First-principles data

optB88-vdW//rev-vdW-DF2 run on dissociation of adsorbed CH3CH2CH2 into adsorbed CH3CHCH2 and an adsorbed H atom on Al-terminated γ-TiAl(110) (remark: not checked against measurements) finished: ΔE_rxn (species adsorbed separately) = 0.05 eV
r²SCAN run on non-crystalline In–Ga–Zn oxide with [In]:[Ga]:[Zn] = 1:4:1, Ga atom (bonded to 4 O; 3.71 Å from the defect) at interstitial H (charge -1; as a hydroxyl; nearest metals Ga at 2.6 Å, In at 2.7 Å, In at 2.8 Å, In at 2.9 Å and Zn at 2.9 Å) (remark: not checked against measurements; a learned potential made the glass; metals trap two of the electrons, and in HSE06 such forms are almost never as stable as charge +1; includes a lasting rearrangement of the glass; without the cell's charged background, about 0.2 eV higher per unit of positive charge; with the core hole its sign may differ) finished: initial-state contribution to the Ga 1s binding energy shift from the average over Ga atoms in the defect-free film = -0.11 eV, initial-state Ga 1s core-level shift (CLS) from the same atom's binding energy in the pristine structure = 0.16 eV
HSE run on rutile SnO2, tin–oxygen divacancy, charge -1, spin 1/2, about C1 symmetry, nucleus: O with 2 Sn at 2.07 to 2.09 Å, with the most spin finished: ¹⁷O A-tensor eigenvalue of smallest magnitude = 81.3 MHz, intermediate-magnitude principal value of the ¹⁷O hyperfine tensor = 85.3 MHz, ¹⁷O A-tensor eigenvalue of largest magnitude = -319 MHz, A_iso^core(¹⁷O) = 115 MHz
DD-r2SCAN run on bixbyite In2O3 (space group No. 206), ruthenium at the indium position, lowest-energy configuration for each charge state (remark: the supercell may bias an open shell's anisotropy; not checked against measurements) finished: P_min (q = +1, E_F at VBM), lowest principal value of the elastic dipole tensor P_ij (P > 0 for expansion) = -7.8 eV, intermediate principal component of the defect elastic dipole in charge state +1, Fermi energy at the valence-band maximum, positive for a defect that expands the host = -6.2 eV, P_max(q = +1, E_F = E_VBM), largest eigenvalue of the elastic dipole tensor (positive = expansion) = -5.8 eV
HSE run on C vacancy (V_C) near the interface of SiO2 with the polar basal faces of 4H-SiC, site bound to 4 Si in 4H-SiC, 3.8 Å from interface 1, where its (0001) silicon face meets SiO2 (remark: one site in one model) finished: total spin magnetization in charge state -1 = 1 μ_B, R_min(Si-Si) across the vacancy (charge -1) = 2.63 Å, largest atomic Hirshfeld spin population, on Si, charge state -1 = 0.24 μ_B
DD-PBE0 run on N on O's site in amorphous Ga-Zn oxide (Ga:Zn = 1:1), at an O site originally bonded to Ga at 1.79 Å, Zn at 1.90 Å, Zn at 1.95 Å, Fermi level at the conduction band minimum, against ½N2 and ½O2 (remark: a learned potential made the glass; not checked against measurements, and a related check on crystals missed; a single hole may be bound too weakly; one site in one model) finished: E_f (q = 0) = 4.57 eV
harmonic transition-state theory on r2SCAN+rVV10//rev-vdW-DF2 run on elementary step RhCl3* + H* → RhCl2* + HCl* on Al/Rh-terminated RhAl(110) (remark: the same calculation in rev-vdW-DF2 missed its lab check on barriers; only an estimate, as no saddle converged) finished: log10 of the site-normalized forward rate constant in s⁻¹ at unit coverages, 200 °C = 2.8, log10 of the site-normalized forward rate constant in s⁻¹ at unit coverages, 300 °C = 4.6, log10 of the site-normalized forward rate constant in s⁻¹ at unit coverages, 400 °C = 5.9, log10(k_rev/s⁻¹) at 300 °C, per site at unit coverages = 11.0
ωB97M-V/SMD//B3LYP-D4 run on breaking of the Si-Ge bond in a cluster model of SiGe, SiH2(GeH3)-GeH3, on reaction with F⁻ in the aqueous phase, 3 extra explicit H2O, [etchant] = 1 M, associative pathway (remark: this method missed its lab check) finished: ΔE_el(separated reactants → reactant complex) = -21.8 kJ mol⁻¹, E_el(TS1, Si-F formation) − E_el(separated reactants) = -10.1 kJ mol⁻¹, ΔE_elec of the first intermediate (adduct) vs. separated reactants = -14.6 kJ mol⁻¹, ΔE_elec of INT2 (bond broken, new group on the center) vs. separated reactants = 9.4 kJ mol⁻¹, electronic energy of the third intermediate relative to the separated reactants (with the bond broken and a new group on the center) = 2.4 kJ/mol, ΔE_el(TS4, H transfer) vs. separated reactants = 25.7 kJ mol⁻¹
r2SCAN-D4/SMD//B3LYP-D4 with 12 explicit outer waters run on anation of aqueous [YCl(H2O)7]²⁺ by Cl⁻ yielding [YCl2(H2O)6]⁺ + H2O (remark: the same calculation in ωB97M-V/SMD missed its lab check; the method's mean absolute error on like measurements is 1.9 log units; a species may have a lower form) finished: binding constant expressed as log10 K at 25 °C = -4.1
rev-vdW-DF2 run on COH on Ni/Si-terminated NiSi(111) finished: minimum adsorbate–surface C–Si distance = 1.98 Å, minimum adsorbate–surface C–Ni distance = 2.27 Å, adsorbate C–O bond length = 1.39 Å, adsorbate O–H bond length = 0.98 Å
vdW-DF2 run on NH adsorbed on bare Ir(111), coverage 0.98 per nm², intact (remark: the same calculation in r2SCAN+rVV10 missed its lab check) finished: electronic adsorption energy ΔE_ads, exothermic negative = -3.97 eV
HSE06 on r2SCAN geometries run on a-InGaZnO4 model prepared by cooling at 3 K/ps, Ga atom (bonded to 5 O at 1.83 to 2.10 Å), sample 7, generated by quenching, no defect introduced (remark: such values missed their lab check; a learned potential made the glass) finished: nuclear quadrupole coupling constant C_Q of ⁷¹Ga = -7.4 MHz
DD-PBE0 on HSE06 geometries run on monoclinic HfO2 (space group P21/c), Ti on Hf's site, charge -1, spin 1/2, about C1 symmetry, nucleus: O with 2 Hf at 2.00 to 2.09 Å and 1 Ti at 2.05 Å, 2.05 Å from the atom with the most spin finished: isotropic hyperfine parameter a for ¹⁷O = 4.26 MHz, uniaxial hyperfine constant b of the oxygen-17 nucleus (A∥ = a + 2b) = -2.16 MHz, eQV_zz/h at the ¹⁷O nucleus = 0.91 MHz, integrated spin magnetization in the atom's Voronoi volume = 0.018 electrons
PBE0-D3(BJ)//ωB97X-D3(BJ) run on gas-phase dissociation GaMe(OH)2 → GaMe(OH) + OH (remark: not checked against measurements) finished: D_0 = 4.32 eV
PBEsol (partly with r2SCAN force constants) + T-matrix and Boltzmann transport run on GaAs, selenium at the arsenic position, [defect] = 1×10²⁰ cm⁻³, q = +1, ignoring scattering from mobile carriers (remark: the same calculation in r2SCAN missed its lab check on dopants that give free carriers; the defect's scattering is probably a little low) finished: lattice thermal conductivity (T = 300 K, boundary mean free path Λ_b = 20 nm) = 5.77 W/mK, lattice thermal conductivity (T = 300 K, boundary mean free path Λ_b = 100 nm) = 12.5 W/mK, lattice thermal conductivity (T = 300 K, boundary mean free path Λ_b = 1000 nm) = 23.3 W/mK
rev-vdW-DF2 run on the reaction dmap* + O* → CH3N(CH2)CH2CH(CH3)O* + OH* on Ni(111), dmap: 1-dimethylamino-2-propoxide (remark: this method missed its lab check) finished: E_TS − E_IS, with the reactants adsorbed separately as the initial state = 1.46 eV